Calculated properties

With DFT (r2SCAN), we obtain for chalcopyrite BeGeAs2 a structural energy difference, α-NaFeO2-type minus given structure of 476 meV atom⁻¹.
With DFT (r2SCAN), we obtain for chalcopyrite MgGeAs2 a structural energy difference, α-NaFeO2-type minus given structure of 257 meV atom⁻¹.
Calculations on chalcopyrite ZnSiP2 in I-42d, no. 122 with DFT (r2SCAN) yield a structural energy difference, α-NaFeO2-type minus given structure of 430 meV atom⁻¹.
With r2SCAN+rVV10, we obtain for tetragonal In2BiAs in I-42d, no. 122 a structural energy difference, α-NaFeO2-type minus given structure of 98 meV atom⁻¹.
Calculations on chalcopyrite LiInTe2 in I-42d, no. 122 with r2SCAN+rVV10 yield a structural energy difference, α-NaFeO2-type minus given structure of 86 meV atom⁻¹.
Calculations on chalcopyrite TlCuS2 in I-42d, no. 122 with DFT (r2SCAN) yield a structural energy difference, α-NaFeO2-type minus given structure of 145 meV atom⁻¹.